First-principles data

Si2GeO6 (C222)
functional: SevenNet-l3i5 (machine-learned potential)
remark: doubtful: the cell and its end members may not have kept one structure
E_mix (ref. SiO2 and GeO2, both P6422): 4.505 meV/atom